First-principles data

1. Mn4VSc (R3m): r²SCAN unscreened plasma energy of the conduction electrons 3.04 eV, lowest plasmon excitation energy 14.81 eV, αs (opaque sample) 44 %, luminous transmittance T_lum for a 10 nm thin film 20 %, width of the energy range where the principal components of Re ε differ in sign 0.00 eV, average interband dielectric loss factor ε″ over the 800–2500 nm band 29
2. CuPtPdMg (Pmmm): r²SCAN unscreened plasma energy of the conduction electrons 6.45 eV, minimum unscreened plasma energy over polarizations 6.12 eV, plasmonic FOM (−Re ε/Im ε) at 633 nm 0.09, αs (opaque sample) 36 %, luminous transmittance T_lum for a 10 nm thin film 21 %, width of the energy range where the principal components of Re ε differ in sign 0.00 eV
3. W2Mo3Si3 (Ibam): r²SCAN unscreened plasma energy of the conduction electrons 3.48 eV, minimum unscreened plasma energy over polarizations 3.37 eV, lowest plasmon excitation energy 23.05 eV, αs (opaque sample) 38 %, luminous transmittance T_lum for a 10 nm thin film 20 %, width of the energy range where the principal components of Re ε differ in sign 0.00 eV
4. Y2PtGe3 (Fmmm): r²SCAN unscreened plasma energy of the conduction electrons 3.36 eV, minimum unscreened plasma energy over polarizations 2.89 eV, lowest plasmon excitation energy 14.47 eV, αs (opaque sample) 50 %, luminous transmittance T_lum for a 10 nm thin film 22 %, width of the energy range where the principal components of Re ε differ in sign 0.00 eV
5. CuIr2Ni (P4mm): r²SCAN unscreened plasma energy of the conduction electrons 4.90 eV, minimum unscreened plasma energy over polarizations 4.64 eV, plasmonic FOM (−Re ε/Im ε) at 633 nm 0.65, αs (opaque sample) 26 %, luminous transmittance T_lum for a 10 nm thin film 13 %, width of the energy range where the principal components of Re ε differ in sign 0.00 eV
6. Al8Hf (I4/mmm): r²SCAN unscreened plasma energy of the conduction electrons 5.79 eV, minimum unscreened plasma energy over polarizations 5.33 eV, lowest plasmon excitation energy 16.36 eV, plasmonic FOM (−Re ε/Im ε) at 633 nm 0.65, αs (opaque sample) 21 %, luminous transmittance T_lum for a 10 nm thin film 10 %
7. Ga2InZr2 (P4/mbm): r²SCAN unscreened plasma energy of the conduction electrons 2.70 eV, minimum unscreened plasma energy over polarizations 2.22 eV, lowest plasmon excitation energy 14.96 eV, αs (opaque sample) 48 %, luminous transmittance T_lum for a 10 nm thin film 22 %, width of the energy range where the principal components of Re ε differ in sign 0.00 eV
8. Al4Rh2Li3 (P-3m1): r²SCAN unscreened plasma energy of the conduction electrons 6.48 eV, minimum unscreened plasma energy over polarizations 5.64 eV, lowest plasmon excitation energy 16.93 eV, plasmonic FOM (−Re ε/Im ε) at 633 nm 1.2, αs (opaque sample) 29 %, luminous transmittance T_lum for a 10 nm thin film 45 %
9. YAuAl3 (I4mm): r²SCAN unscreened plasma energy of the conduction electrons 4.27 eV, minimum unscreened plasma energy over polarizations 3.53 eV, lowest plasmon excitation energy 14.03 eV, plasmonic FOM (−Re ε/Im ε) at 633 nm 0.06, αs (opaque sample) 40 %, luminous transmittance T_lum for a 10 nm thin film 18 %
10. MnZrGe2 (P4/nmm): r²SCAN unscreened plasma energy of the conduction electrons 2.36 eV, minimum unscreened plasma energy over polarizations 2.17 eV, lowest plasmon excitation energy 17.56 eV, αs (opaque sample) 43 %, luminous transmittance T_lum for a 10 nm thin film 22 %, width of the energy range where the principal components of Re ε differ in sign 0.00 eV
11. AlCu2Ba2 (Immm): r²SCAN unscreened plasma energy of the conduction electrons 3.33 eV, minimum unscreened plasma energy over polarizations 2.53 eV, lowest plasmon excitation energy 8.78 eV, plasmonic FOM (−Re ε/Im ε) at 633 nm 0.33, αs (opaque sample) 43 %, luminous transmittance T_lum for a 10 nm thin film 36 %
12. ZnAg4La5 (P4/mmm): r²SCAN unscreened plasma energy of the conduction electrons 4.10 eV, minimum unscreened plasma energy over polarizations 3.35 eV, lowest plasmon excitation energy 11.18 eV, plasmonic FOM (−Re ε/Im ε) at 633 nm 0.30, αs (opaque sample) 40 %, luminous transmittance T_lum for a 10 nm thin film 32 %
13. CrMnP (P-62m): r²SCAN unscreened plasma energy of the conduction electrons 2.08 eV, minimum unscreened plasma energy over polarizations 1.81 eV, lowest plasmon excitation energy 19.75 eV, αs (opaque sample) 50 %, luminous transmittance T_lum for a 10 nm thin film 29 %, width of the energy range where the principal components of Re ε differ in sign 0.00 eV
14. FeTiZr (Imma): r²SCAN unscreened plasma energy of the conduction electrons 2.85 eV, minimum unscreened plasma energy over polarizations 2.45 eV, lowest plasmon excitation energy 9.13 eV, plasmonic FOM (−Re ε/Im ε) at 633 nm 0.05, αs (opaque sample) 40 %, luminous transmittance T_lum for a 10 nm thin film 18 %
15. SnPdSr (P-62m): r²SCAN unscreened plasma energy of the conduction electrons 3.84 eV, minimum unscreened plasma energy over polarizations 3.41 eV, lowest plasmon excitation energy 12.04 eV, plasmonic FOM (−Re ε/Im ε) at 633 nm 0.13, αs (opaque sample) 45 %, luminous transmittance T_lum for a 10 nm thin film 34 %
16. Y2PtAs2 (P63mc): r²SCAN unscreened plasma energy of the conduction electrons 1.88 eV, lowest plasmon excitation energy 16.37 eV, αs (opaque sample) 57 %, luminous transmittance T_lum for a 10 nm thin film 38 %, width of the energy range where the principal components of Re ε differ in sign 0.00 eV, average interband dielectric loss factor ε″ over the 800–2500 nm band 11